NaAlSeS [Cc] was studied in r²SCAN+rVV10 (remark: without LO-TO splitting), where its highest-frequency Γ mode without LO–TO splitting equals 442 1/cm.